Mn2PtNiN (P4/mmm), at 10 GPa by HSE06 → magnetic moment 1.74 μ_B/atom
MoPt$_2$Se$_5$Te (Cm), +1.5% uniaxial strain along [010], other dimensions held by HSE06 → calculated smallest valence-to-conduction band gap at the same k-point 0.511 eV
lanthanum nickel zirconium oxide (La$_2$NiZrO$_6$) (R$\bar{3}$) by r2SCAN (remark: not the ground state) → magnetic moment 0.20 μ_B/atom
Ta-Al compound TaAl$_8$ (I4/mmm) by PBEsol → cell volume per atom 16.1 Å3/atom
Cr-Co compound Cr$_3$Co (Cmcm) by PET-OMat-S (machine-learned potential) → ΔE$_f$ 0.12 eV per atom
barium tantalum chromium oxide (Ba$_3$Ta$_2$CrO$_9$) (P$\bar{3}$m1), -1% uniaxial strain along [0001] by r2SCAN-L → DOS near E$_F$ (about ±0.4 eV) 0.145 states/eV per atom, spin polarisation in the vicinity of the Fermi level -73.39 %, maximum local spin moment 2.365 μ_B
PdAgZnIn (F-43m) by HSE06 (remark: without LO-TO splitting) → ω$_{max}$(Γ) 151 cm-1
thallium vanadium fluoride (TlVF$_8$) (Amm2), +1% uniaxial strain along [001] by PBEsol → electron effective mass m* 0.50 m_0
nickel molybdenum oxide (Ni$_2$Mo$_3$O$_8$) (P6$_3$mc), -2% biaxial strain in the (0001) plane by r2SCAN (remark: doubtful: this method may have relaxed the cell to another structure than the given one) → relative change in the (0001) interplanar spacing 2.141 %
Sn3SSe3Te2 (P3m1) by LDA (remark: doubtful: it includes the strain energy of another functional's geometry) → ΔE$_f$ -0.24 eV per atom
Mg$_3$Hg$_2$SeTe$_4$ (R3m), -2% biaxial strain in the (0001) plane by r2SCAN → cell volume per atom 32.2 Å3/atom
C$_4$H$_4$GaI$_3$N$_2$ (P$\bar{1}$), -3.6% biaxial strain in the (010) plane, other dimensions held by HISS+SOC → calculated bandgap energy 3.48 eV